Calculated properties

MgZnO$_2$:In (Pmc2₁, No. 26) with In substituting for 3.12% of the Zn (6.6×10²⁰ cm⁻³) (ordered alloy, periodic array of neutral dopants, at the undoped r2SCAN lattice, no spin-orbit coupling) was studied in LAK on r²SCAN geometries (remark: the same calculation in HSE06 missed its lab check), where its a-axis optical mass m*$_{opt}$ (undoped host, rigid bands, same electron concentration) equals 0.432 m0, its b-axis optical mass m*$_{opt}$ (undoped host, rigid bands, same electron concentration) equals 0.449 m0 and its c-axis electron conductivity mass of the pristine host under equivalent rigid-band n-type doping equals 0.442 m0.
Within LAK on r²SCAN geometries, MgZnO2 (Pmc21) with Cl on 6.25% of the O sites (2.6×10²¹ cm⁻³) (ordered alloy, periodic array of neutral dopants, site beside 2 Mg and 2 Zn, at the undoped r2SCAN lattice, site symmetry m, no spin-orbit coupling) (remark: the same calculation in HSE06 missed its lab check; another form is close in energy, and other methods may prefer it) is found to have an a-axis optical mass m*$_{opt}$ (undoped host, rigid bands, same electron concentration) of 0.587 m0, a b-axis optical mass m*$_{opt}$ (undoped host, rigid bands, same electron concentration) of 0.606 m0 and a c-axis electron conductivity mass of the pristine host under equivalent rigid-band n-type doping of 0.596 m0.
Within LAK on r²SCAN geometries, MgZnO2 (Pmc21) with Sb on 6.25% of the Zn sites (1.3×10²¹ cm⁻³) (ordered alloy, periodic array of neutral dopants, at the undoped r2SCAN lattice, site symmetry m, no spin-orbit coupling) (remark: the same calculation in HSE06 missed its lab check; another form is close in energy, and other methods may prefer it) is found to have an a-axis optical mass m*$_{opt}$ (undoped host, rigid bands, same electron concentration) of 0.496 m0, a b-axis optical mass m*$_{opt}$ (undoped host, rigid bands, same electron concentration) of 0.514 m0 and a c-axis electron conductivity mass of the pristine host under equivalent rigid-band n-type doping of 0.505 m0.